Calculated properties

r²SCAN on r²SCAN+rVV10 geometries predicts that a Cl atom (in Cl2OV; bonded to V; one of 2 alike) of the adsorbed product of the step Si-H* + VOCl3 → Si-VOCl2* + HCl on silicon (100) surface in the 2×1 reconstruction with one hydrogen atom bonded to each dimer atom (coverage 0.85 × 10¹⁴ cm⁻²) (remark: the product may have lower forms; less sure, as electrons probably drifted into a level that the hole pulls down) has a Bader atomic charge q(Cl) in the core-hole final state, hole charge counted of 0.08 e and an adsorbate Bader electron gain in the core-hole state (overstates charge transfer) of 0.43.
r2SCAN predicts that an extra Cl atom in amorphous W4N (in one cell, at the highest saddle of the easiest endless path, with nearby atoms W 2.33, W 2.39, W 2.47, W 2.52, N 2.60, W 2.71, W 2.97 Å away) (remark: a learned potential made the glass) has a Bader effective charge of Cl of -0.80 e, an approximate volume change per added Cl atom of 15.8 Å3 and a largest single-atom displacement in the host matrix (species: N) of 1.44 Å.
r²SCAN on r²SCAN+rVV10 geometries gives a Cl atom (in Cl2Si; bonded to Si, and to Si of the surface) of the adsorbed product of the step SiCl3* → SiCl2* + Cl* (earlier: Si2Cl6 dissociates at its bond to SiCl3; SiCl3 = trichlorosilyl) on adsorbate-free β-Si₃N₄(0001) (coverage 0.67 × 10¹⁴ cm⁻²) (remark: the surface is metastable, as it has a lower form; the product may have lower forms) a Q_Bader of Cl (ground state) of -0.74 e, a Bader atomic charge q(Cl) in the core-hole final state, hole charge counted of -0.05 e and an adsorbate Bader electron gain in the core-hole state (overstates charge transfer) of 0.24.
r²SCAN on r²SCAN+rVV10 geometries gives a Cl atom (in Cl5W; bonded to W; Cl-W 2.31 Å) of reacted WCl6 (split into Cl5W (on O and Zr) and Cl (on Zr)) on bare m-ZrO₂(1̄11) surface (coverage 0.75 × 10¹⁴ cm⁻²) (remark: other products may be lower; less sure, as electrons probably drifted into a level that the hole pulls down) a Bader atomic charge q(Cl) in the core-hole final state, hole charge counted of 0.11 e and an adsorbate Bader electron gain in the core-hole state (overstates charge transfer) of 0.32.
r²SCAN on r²SCAN+rVV10 geometries predicts that a surface Cl atom (bonded to Si of the adsorbate; 3.6 Å above the adsorbate-free surface's top heavy atom) beside reacted Si2H6 (split into ClH3Si (with Cl from the slab, with no bond to the surface) and SiH3 (on Ge)) on dimerized (100) surface of Si₀.₅Ge₀.₅ with (2×1) periodicity and one chlorine atom adsorbed on each dimer atom (coverage 0.82 × 10¹⁴ cm⁻²) (remark: one random arrangement of the alloy; other products may be lower) has a Q_Bader of Cl (ground state) of -0.77 e and a Bader atomic charge q(Cl) in the core-hole final state, hole charge counted of 0.03 e.
r²SCAN on r²SCAN+rVV10 geometries predicts that a Cl atom (bonded to Hf, and to Si of the surface; Cl-Hf 2.69 Å, Cl-surface Si 2.26 Å) of intact adsorbed HfCp2Cl2 on dried amorphous SiO₂ surface with strained, exposed Si and a free OH density of 1.4 nm⁻² (coverage 0.69 × 10¹⁴ cm⁻²) (remark: one small patch, and a learned potential made the glass; the surface is metastable, as it has a lower form) has a Q_Bader of Cl (ground state) of -0.70 e, a Bader atomic charge q(Cl) in the core-hole final state, hole charge counted of 0.00 e and an adsorbate Bader electron gain in the core-hole state (overstates charge transfer) of 0.16.
r2SCAN predicts that the bound Cl–vacancy pair, with the vacancy on the Ti site, in TiAlN₂ (I4₁/amd) (Cl next to 6 N, 3 Ti and 1 Al, with one Al shifted from its own site onto an Ti site) has a net Bader charge of chlorine of -0.56 e and a volume of the Cl atom's Bader basin of 13.6 Å3.
r²SCAN on r²SCAN+rVV10 geometries predicts that a Cl atom (bonded to 3 Ta of the surface; one of 2 alike) of reacted SiHCl3 (split into ClSi (on Ta), H (on Ta) and 2 × Cl (on Ta)) on clean Ta(110) surface (coverage 0.81 × 10¹⁴ cm⁻²) (remark: other products may be lower) has a Q_Bader of Cl (ground state) of -0.70 e, a Bader atomic charge q(Cl) in the core-hole final state, hole charge counted of -0.15 e, an adsorbate Bader electron gain in the core-hole state (overstates charge transfer) of 0.52 and a range of initial-state Cl 2p3/2 core-level shifts among like atoms (max − min) of 0.09 eV.
r²SCAN on r²SCAN+rVV10 geometries predicts that a Cl atom (in AlCl2; bonded to Al, and to Hf of the surface) of reacted AlCl3 (split into AlCl2 (on Hf and O) and Cl (on Hf)) on bare m-HfO₂(001) surface (coverage 0.95 × 10¹⁴ cm⁻²) (remark: the surface is metastable, as it has a lower form; other products may be lower) has a Q_Bader of Cl (ground state) of -0.76 e, a Bader atomic charge q(Cl) in the core-hole final state, hole charge counted of -0.01 e and an adsorbate Bader electron gain in the core-hole state (overstates charge transfer) of 0.19.